Calculated properties

A sheet of indium monotelluride (in the InSe lattice) was studied in PBE0@PBE, where its ionization energy equals 5.7 eV. MgB2Si2 (space group Pnnm, no. 58) was studied in r²SCAN, where its ΔE_f equals 0.1 eV/atom. Experiment gives LaCoO3 (R-3c) at ambient pressure a band gap of 0.3 eV. Within r²SCAN, cubic lanthanum cobaltite (space group Pm-3m, no. 221) (at a pressure of 7.5 GPa) is found to have a calculated energy band gap of 0.0 eV. Within PBEsol, ordered Sc0.8In0.2N (space group R-3m, no. 166) is found to have a unit-cell parameter a of 3.198 Å, a unit-cell parameter c of 38.85 Å, a density of 5.280 g/cm^3, an avg. NN distance r_NN of 2.244 Å, a shortest bond length from In to its first coordination sphere of 2.302 Å and a maximum first-shell bond length around indium of 2.302 Å.